Al6As5Sb (P3m1), -1.5% biaxial strain in the (0001) plane
functional: PET-OMat-S+D3(BJ) (machine-learned potential)
energy relative to the unstrained cell: 4.938 meV/atom
mean in-plane stress, positive in tension: -2.263 GPa

Cd2HgSeTeS (C2)
functional: HISS
mean electron mass: 0.11 m_e